Calculated properties

## Ca2ZnN2 [No. 139], V_Zn, in the growth regime where the defect forms most readily
r2SCAN with HSE06 band edges results
defect formation energy with EF halfway between the VBM and CBM: 1.63 eV

## SrY2O4 [No. 63], O_i
r2SCAN with HSE06 band edges results
ZPL position for hole capture by a center of charge -2: 2.50 eV
relaxation energy for hole capture in charge state -2: 1.27 eV
average phonon energy ⟨ħω⟩ for hole trapping at a defect of charge -2: 45 meV
lower limit of the Huang-Rhys parameter for hole capture at q = -2: 28.4
classical barrier height Eb for nonradiative h⁺ capture at q = -2: 0.30 eV
Eem (radiative h⁺ capture, initial charge -2): 1.23 eV